Simulation summary

Bi (01-12) on top of AlF3 (10-14) by r2SCAN+rVV10 -> shortest distance across 3.16 Å, interface dipole -0.37 eV